First-principles data

When the band of the Si-O stretch of OH bonded to Si (mixed with the motion of the slab's own bonds; the higher in wavenumber of 2 such; 2 modes per cell) at the reacting site after the step O-H* + Mo(NtBu)2(NMe2)2 → O-Mo(NtBu)2(NMe2)* + HNMe2 on α-cristobalite SiO2(101) with 4.9 single silanols per nm² (1.6 nm² cell) is calculated with GGA-PBEsol (remark: the product may have lower forms), the average bond length for the stretching mode is 1.628 Å.
We ran rev-vdW-DF2 on the band of the antisymmetric Ge-B stretch of BH2 bonded to two Ge (mixed with the motion of the slab's own bonds; one mode per cell) at the reacting site after the step B2H6(g) → BH3* + BH3(g) (at two bonded surface atoms (bare Ge and bare Ge)) on Ge(110) covered with hydrogen except at the reacting site (A<sub>cell</sub> = 1.4 nm²) (remark: the product may have lower forms) and found that its average bond length for the stretching mode is 2.262 Å.
We ran rev-vdW-DF2 on the band of the Al-N stretch of N bonded to Al and two C (mixed with the symmetric N-C stretch of CH3 bonded to N; one mode per cell) at the reacting site after the step SiMe3(NMe2) → SiMe3* + NMe2* on uncovered (111) face of aluminum (A<sub>cell</sub> = 1.1 nm²) (remark: the product may have lower forms) and found that its average bond length for the stretching mode is 1.849 Å.
When the band of the Si-O stretch of O bonded to Ga and Si (one mode per cell) at the reacting site before the step O-H* + O-Si(SiCl3)Cl2* → (O)2Si(SiCl3)Cl* + HCl (earlier: Si2Cl6 binds at O-H and loses Cl as HCl; SiCl3 = trichlorosilyl) on amorphous InGaZnO<sub>4</sub> surface carrying 6.9 × 10¹⁴ OH/cm² (A<sub>cell</sub> = 1.2 nm²) is calculated with GGA-PBEsol (remark: one small patch, and a learned potential made the glass), the average bond length for the stretching mode is 1.597 Å.